Simulation summary

Formula; Case; Functional; Remark; Change in electron barrier height at the top interface relative to the stoichiometric interface [eV]
a shorted capacitor of polar (Pca21) HfO2 (001) between Ti-ended TiN(111) electrodes; 8 cation planes thick, rock-salt TiN strained to fit the film, abrupt single-domain model, polarization counted from cubic fluorite, with 1/2 O removed and 1/2 N added for each outermost cation at its top interface, polarized toward the top interface; PBEsol on r2SCAN+rVV10 geometries; "not checked against measurements; a band edge is near the Fermi level in r2SCAN+rVV10, so carriers may spill into the film; electrons in the film probably pin an interface's barrier"; -0.83